DFT results

We ran DFT (r2SCAN) on LiNb13O33 [C2/m] and found that its mean Bader charge (Li) is 0.95 e, its mean Bader charge (Nb) is 2.88 e and its mean Bader charge (O) is -1.17 e.
We ran DFT (r2SCAN) on Ga<sub>3</sub>Li<sub>3</sub>Pd<sub>2</sub> [R3m] and found that its colour CIELAB (L*) is 82, its colour CIELAB (a*) is 6, its colour CIELAB (b*) is 15 and its colour CIELAB (C*) is 16.
When GeNb<sub>3</sub>O<sub>6</sub> [P6<sub>3</sub>/mcm] is calculated with DFT (r2SCAN), the states at the Fermi level per eV per atom of its element (Ge 4s) is 0.003, the states at the Fermi level per eV per atom of its element (Ge 4p) is 0.031, the states at the Fermi level per eV per atom of its element (Nb 4d) is 0.67 and the states at the Fermi level per eV per atom of its element (O 2p) is 0.075.
We ran DFT (r2SCAN) on CsZn4Sb3O12 [R3] and found that its mean electron effective mass is 0.28 electron masses.
When Zr3Ru2 [P4/mmm] is calculated with DFT (r2SCAN), the interband ε2 (0.5 eV) is 76, the interband ε2 (0.75 eV) is 51, the interband ε2 (1 eV) is 38, the interband ε2 (1.25 eV) is 35, the interband ε2 (1.5 eV) is 27 and the interband ε2 (2 eV) is 25.
When Al<sub>6</sub>Fe<sub>6</sub>Sc [Immm] is calculated with DFT (r2SCAN), the plasma frequency is 3.36 eV, the rms Fermi velocity is 3.68 ×10⁵ m/s, the resistivity times mean free path is 17.9 ×10⁻¹⁶ Ω m², the lowest plasma frequency is 2.30 eV, the highest plasma frequency is 4.71 eV and the resistivity times mean free path along best axis is 9.78 ×10⁻¹⁶ Ω m².
We ran r2SCAN+U+rVV10 on Cl<sub>8</sub>Fe<sub>2</sub>KNi [C2/m] and found that its net magnetic moment is 0.58 μB per atom.
When Cl<sub>2</sub>F<sub>2</sub>Tc [Immm] is calculated with r2SCAN+rVV10, the formation energy is -1.65 eV per atom.
We ran r2SCAN+U on Fr2NpO4 [I4/mmm] and found that its energy above hull is 0.0 meV/atom and its density is 8.25 g/cm³.
We ran DFT (r2SCAN) on Co<sub>5</sub>Mn<sub>4</sub>Zn [P4/mmm] and found that its shear modulus is 105 GPa, its Young's modulus is 265 GPa, its Poisson ratio is 0.26, its density is 8.37 g/cm³, its hydrostatic bulk modulus is 188 GPa and its universal anisotropy index is 0.64.
When LiAuI6 [P-1] is calculated with r2SCAN+rVV10, the nearest neighbours (Au–I) is 2.67 Å, the nearest neighbours (I–I) is 2.76 Å and the nearest neighbours (Li–I) is 2.89 Å.
We ran DFT (r2SCAN) on SrAu2In2 [I4/mmm] and found that its field gradient Vzz (Sr) is 4.59 ×10²¹ V/m², its field gradient's asymmetry (Sr) is 0.00, its quadrupole coupling size (Sr) is 33.9 MHz, its highest NQR line (Sr) is 5.65 MHz, its field gradient Vzz (In) is -3.92 ×10²¹ V/m² and its field gradient's asymmetry (In) is 0.00.
We ran DFT (r2SCAN) on Sc3Ni2Au [P4/mmm] and found that its interband ε2 (3 eV) is 9.6 and its interband ε2 (5 eV) is 10.
When AgBa<sub>3</sub>Ga<sub>2</sub> [Cmmm] is calculated with DFT (r2SCAN), the mean Bader charge (Ba) is 1.11 e, the mean Bader charge (Ag) is -1.10 e and the mean Bader charge (Ga) is -1.11 e.
When Na<sub>6</sub>O<sub>5</sub>AsCl [F-43m, #216] is calculated with DFT (r2SCAN), the electrons per atom (filled shells, Cl 3p) is 5.7 and the band centre from the valence band top (filled shells, Cl 3p) is -2.36 eV.
When Cs3WF6 [P4/mnc] is calculated with hybrid DFT (HSE06), the theoretical least direct gap is 2.65 eV.
When AgPd<sub>5</sub>Y<sub>2</sub> [Pbam] is calculated with DFT (r2SCAN), the unscreened plasma energy of free electrons is 4.25 eV, the lowest plasmon is 0.86 eV, the width of clear window above plasmon is 0.09 eV, the sunlight absorbed by an opaque piece is 48 %, the daylight through a 10 nm film is 17 % and the width of hyperbolic range is 0.00 eV.
We ran DFT (r2SCAN) on Al<sub>3</sub>Ca<sub>3</sub>PdSi<sub>2</sub> [P-62m] and found that its plasma frequency is 3.37 eV, its rms Fermi velocity is 4.88 ×10⁵ m/s, its resistivity times mean free path is 24.1 ×10⁻¹⁶ Ω m², its lowest plasma frequency is 2.82 eV, its highest plasma frequency is 3.61 eV and its resistivity times mean free path along best axis is 22.3 ×10⁻¹⁶ Ω m².
We ran DFT (r2SCAN) on Cu<sub>2</sub>In<sub>3</sub>La<sub>3</sub>Pd [P-62m] and found that its interband ε2 (0.5 eV) is 49, its interband ε2 (0.75 eV) is 35, its interband ε2 (1 eV) is 32, its interband ε2 (1.25 eV) is 28, its interband ε2 (1.5 eV) is 24 and its interband ε2 (2 eV) is 23.
When Cu<sub>2</sub>In<sub>3</sub>Y<sub>3</sub> [P-62m] is calculated with DFT (r2SCAN), the absorption of a small sphere in water (400 to 700 nm) is 19 μm²/μm³ and the absorption of a small sphere in water (700 to 1350 nm) is 4.8 μm²/μm³.
We ran DFT (r2SCAN) on O<sub>4</sub>TiZr [I4<sub>1</sub>/a] and found that its quadrupole coupling size (Ti) is 38.9 MHz, its highest NQR line (Ti) is 8.34 MHz, its field gradient Vzz (O) is -1.95 ×10²¹ V/m², its field gradient's asymmetry (O) is 0.55, its quadrupole coupling size (O) is 1.21 MHz and its highest NQR line (O) is 0.344 MHz.
When GdRuSi [P4/nmm] is calculated with DFT (r2SCAN), the colour CIELAB (L*) is 73, the colour CIELAB (a*) is -3, the colour CIELAB (b*) is 6 and the colour CIELAB (C*) is 6.
When NaO<sub>9</sub>P<sub>3</sub>Sr [P-1] is calculated with DFT (r2SCAN), the shear modulus is 28.3 GPa, the Young's modulus is 71.9 GPa, the Poisson ratio is 0.27, the density is 3.13 g/cm³, the hydrostatic bulk modulus is 49.6 GPa and the universal anisotropy index is 1.4.
We ran DFT (r2SCAN) on CaAg2Zn2 [I4/mmm] and found that its mean Bader charge (Ca) is 1.43 e, its mean Bader charge (Ag) is -0.48 e and its mean Bader charge (Zn) is -0.23 e.